DFT results

r2SCAN+rVV10 gives the etch step (*O)3Si(CH3) + OH(g) → (*O)3Si(CH2•) + H2O(g) (OH• taking H) on (101) surface of α-cristobalite SiO₂ with a single-silanol density of 4.9 nm⁻² (periodic slab with a lateral area of 1.63 nm²) (remark: not checked against measurements) an E_ads = E(surface + reactant) − E(surface) − E(reactant) of -0.57 eV, a reaction energy from separated reactants to separated products of -0.70 eV, an E(adsorbed products) − E(separated reactants) of -1.37 eV and an E_des of the gaseous product of 0.67 eV.